DFT results

formula & case & functional & remark & isotropic hyperfine parameter a for ²⁷Al [MHz] & b(²⁷Al) = (A_∥ − A_iso)/2 [MHz] \\
\hline
AlN & defect pair of calcium replacing aluminum and sulfur replacing nitrogen, charge +1, spin 1/2, about Cs symmetry, nucleus: Al with 4 N at 1.86 to 1.90 Å, 1.9 Å from the atom with the most spin, mean of 2 alike & PBEsol on HSE06 geometries & the isotropic part lacks core polarization & -18.5 & 0.44 \\
alpha-Al2O3 & defect pair of zinc replacing aluminum and zinc replacing aluminum, charge 0, spin 1, about Ci symmetry, nucleus: Al with 6 O at 1.84 to 2.00 Å, 1.85 Å from the atom with the most spin, mean of 2 alike & HSE06 & HSE06, which gave the structure, may spread the hole too far; the isotropic part lacks core polarization & -10.2 & 0.60 \\